| Crystal | Symmetry | Method | Result |
|---|---|---|---|
| MgCoSi | Pnma | r²SCAN | worst-axis ρ$_{0λ}$ 20.6 ×10⁻¹⁶ Ω m² |
| NdYBr3 | C2/m | r2SCAN+rVV10 shifted to the HSE06 gap | n (λ = 589 nm, E at 45° to a) 2.08; refractive index (589 nm, 16° from c) 2.33; refractive index n$_b$ at 589 nm 2.64 |